DFT results

Task: estimate the HISS result for the N_{O} defect (next to 1 As and 3 H) in NaH4AsO5 [P21/m, #11] (10% N-doped) (remark: doubtful).
Answer: computed width of the largest electronic gap close to EF 3.613 eV

Q: What does PBEsol give for eulytite (bismuth orthosilicate)?
A: The heat of formation is -2.04 eV per atom.

Task: estimate the r2SCAN+SOC result for the Sn_{i} (q = 0) defect in TiSn2TaSe8 [C2/m, #12] (relative to the pure elements, supercell of 24 atoms) (remark: doubtful: it includes the strain energy of another functional's geometry).
Answer: formation energy 1.19 eV

Task: estimate the r2SCAN result for S substituting for As (site 3 of 3) in In4Ga4As3Sb5 [Pmm2] (1 in 6).
Answer: computed HOMO-LUMO gap 0.000 eV

Q: What does PBEsol give for neutral vanadium on the W site in WTi2VC4 [R-3m, #166] (relative to the pure elements, supercell of 32 atoms)?
A: The formation energy is -1.07 eV.

Task: estimate the TM result for NbTe3 [P21/m, #11].
Answer: computed Eg 0.00 eV

Q: What does PBEsol give for a thin (100)-oriented layer of SrPd2Sb2 (t ≈ 14 Å, outermost Pd atoms replaced with Pt)?
A: The density of states within about 0.2 eV of the Fermi energy is 0.484 states/eV per atom.

Task: estimate the EAM (force field) result for Pd6Au2Ag [C2/m].
Answer: Hill shear modulus 40.28 GPa, Hill Young's modulus EH 112.2 GPa, Hill-averaged Poisson ratio 0.392, polycrystalline longitudinal sound velocity 4.082 km/s, polycrystalline transverse sound velocity 1.718 km/s and θD from the mean sound velocity 232.4 K

Task: estimate the HSE06 result for the As_{N} defect in ZnAlNO [Pca21, #29] (1 out of 8).
Answer: ΔE_sub 3.67 eV

Q: What does PBEsol give for the F_{i} (q = 0) defect in NbMoSeTe3 [P3m1, #156] (cell size N_atoms = 24)?
A: The density of states within about 0.4 eV of the Fermi energy is 0.523 states/eV per atom, the total magnetic moment per cell is 0.000 μB and the maximum spin magnetic moment on a single atom is 0.000 μB.

Task: estimate the HSE06 result for MgCdS2 [Pna21, #33].
Answer: volume per atom 24.0 Å3/atom

Q: What does HSE06 give for the Te_{I} defect (site 3 of 3) in CuInBrI3 [P1, #1] (1 out of 15)?
A: The computed width of the largest electronic gap close to EF is 1.361 eV, the computed HOMO-LUMO gap is 1.266 eV, the total magnetic moment per cell is 1 μB and the maximum spin magnetic moment on a single atom is 0.381 μB.

Task: estimate the HSE06 result for the C_{P} defect in Hg2GeSiP4 [I-4, #82] (1 out of 20).
Answer: ΔE_sub 3.07 eV

Q: What does PBEsol give for a substitutional Er impurity in fcc Ir [Fm-3m, #225] (1/27 substitution)?
A: The cell parameter a is 3.850 angstrom, the average of the 12 shortest interatomic distances from the doping site is 2.737 angstrom and the relative variation of the volume per atom is 1.597 %.

Task: estimate the r2SCAN result for La4PdPSeS [P2/m, #10].
Answer: bulk modulus K 72 GPa

Task: estimate the PET-OMat-S (machine-learned potential) result for a (001)-oriented Co3PtNi2 surface [I41/amd, #141] (10.5 Å thick layer).
Answer: surface energy σ 2.51 J/m^2

Q: What does r2SCAN+D3(BJ) give for Pd3AgCu2 [P4/mmm, #123]?
A: The density of states within about 0.4 eV of the Fermi energy is 0.929 states/eV per atom.

Task: estimate the PBEsol result for the Cd_{Au} defect (next to 7 Al) in CoAu3Al6 [P3m1, #156] (1 out of 12).
Answer: ΔE_sub 1.99 eV

Q: What does PBEsol+DMFT give for Ta2Nb5 [I4/mmm, #139]?
A: The largest long-lived d-shell local moment in the paramagnetic state is 0.144 μB, the largest instantaneous d-electron local moment is 1.747 μB and the quasiparticle mass enhancement 1/Z is 1.089.

Q: What does rev-vdW-DF2 give for a free-standing 2D crystal of NaOsOCl4 [C2/m, #12] (1-layer)?
A: The mean nearest-neighbour (NN) spacing is 2.302 angstrom, the distance between the outermost atomic planes is 3.298 angstrom, the cell parameter a is 3.685 angstrom and the cell parameter along the b axis is 6.809 angstrom.

Q: What does PBEsol give for F substituting for O (next to 2 Fe and 2 Ti) in FeTi2O5 [P-1] (1 in 20) (remark: doubtful: it relaxed to a cell whose proportions differ from the given one's by over 8%)?
A: The ΔE_sub is -0.19 eV.

Q: What does HSE06 give for MgPbSe2 [R3m, #160]?
A: The computed width of the largest electronic gap close to EF is 1.017 eV and the computed HOMO-LUMO gap is 1.017 eV.

Q: What does LDA give for a free-standing 2D crystal of diantimony trisulfide (Sb2S3)?
A: The computed Eg is 1.06 eV.

Q: What does vdW-DF3-opt2 give for the (11-20) face of barium fluorotitanate (BaTiF6) [R-3m, #166] (3.7 Å thick layer)?
A: The valence band maximum below the vacuum level is 9.10 eV.